Formula	Symmetry	Functional	Result
C₁₂H₁₉Cl₃O₂	P2₁	r2SCAN with spin–orbit coupling	VB spin splitting 0.00 meV; magnitude of the conduction-band spin splitting 0.00 meV
KMgBO₃	P2₁3	r2SCAN with spin–orbit coupling	VB spin splitting 5 meV; magnitude of the conduction-band spin splitting 0.00 meV
BaScHS₂	P4/mmm	r2SCAN with spin–orbit coupling	VB spin splitting 0.00 meV; linear spin-splitting coefficient for holes 0.00 eV Å; magnitude of the conduction-band spin splitting 0.00 meV; SOC-induced spin-splitting parameter α (conduction band) 0.00 eV Å
AgZnPO₄	P2₁/c	r2SCAN with spin–orbit coupling	VB spin splitting 0.00 meV; linear spin-splitting coefficient for holes 0.00 eV Å; magnitude of the conduction-band spin splitting 0.00 meV; SOC-induced spin-splitting parameter α (conduction band) 0.00 eV Å